DFT results

## In4Se3 (Pnnm), +5.4% shear strain between [010] and [001]
DFT (PBEsol) results
energy relative to the unstrained cell: 7.207 meV/atom
shear stress: 1.571 GPa

## Ge2Se5 (No. 12)
evGW0@r2SCAN results
calculated band gap: 1.6 eV

## CoNi3Al4 (No. 47), (100) in-plane biaxial strain of +1%
LAK results
density of states within about 0.2 eV of the Fermi level: 0.434 states/eV per atom

## CaSrSTe (R3m)
PET-MAD-S 1.6+D3(BJ) (machine-learned potential) results
lowest optical phonon at the zone centre (negative if imaginary): 110.2 cm⁻¹